We ran r2SCAN meta-GGA on the (103) surface plane of Sc2RhIr11Sn2B2 (space group P4/mmm) and found that its E_surf is 2.32 J/m2.